{"compound": "Ba4SSe3", "space_group": "Pmmm", "method": "PET-MAD-S 1.6 (machine-learned potential)", "bulk modulus [GPa]": 41}